[r2SCAN meta-GGA] tantalum diboride (TaB2) (P6/mmm), diffusion of interstitial Si (remark: not checked against measurements; the ideal crystal is unstable in this method): energy cost of the true interstitial over the most stable form, where it replaces a host atom on its site = 3.21 eV
[optB86b-vdW on r²SCAN geometries] ZrB2 (P6/mmm), Pt migration by the interstitial mechanism (remark: not checked against measurements): energy cost of the true interstitial over the most stable form, where it replaces a host atom on its site = 3.94 eV